When PbAl2I2Br6 (space group C2/m) is calculated with r2SCAN+rVV10 shifted to the HSE06 gap, the refractive index along the b axis at 589 nm is 1.91, the refractive index n for 589 nm light polarised at 8° to the c axis is 1.99 and the n(589 nm) nearly ⊥ bc is 2.06.
When MgNiRhSn (space group F-43m) is calculated with r²SCAN, the bare intraband plasma frequency ħω_p is 5.95 eV, the position of the lowest plasmon resonance is 15.59 eV, the plasmonic quality factor −ε1/ε2 at 633 nm is 0.07, the absorptance averaged over the solar spectrum in the opaque limit is 43 %, the T_lum (film thickness 10 nm) is 39 % and the ⟨ε2^inter⟩ (800–2500 nm) is 11.
We ran r2SCAN+rVV10 on rubidium gallium arsenide (RbGaAs) (space group C2/m, No. 12) and found that its number of electrons in occupied 4p states per Rb atom is 6.0, its occupied Rb 4p band center relative to the valence band maximum is -12.45 eV, its number of electrons in occupied 4s states per Ga atom is 1.1, its occupied Ga 4s band center relative to the valence band maximum is -6.45 eV, its number of electrons in occupied 4p states per Ga atom is 2.0 and its number of electrons in occupied 4s states per As atom is 1.6.
When MnGeSe3 (space group R-3) is calculated with r2SCAN+rVV10, the occupied Se 4p band centre relative to EF is -3.07 eV.